Simulation summary

According to SevenNet-0 (machine-learned potential), a neutral vacancy on the Cl sublattice (v_Cl) in Ag1 Cl6 K2 V1 (P3̄m1, #164) (30-atom cell, from the pure elements) has a defect formation enthalpy ΔHf of 1.70 eV.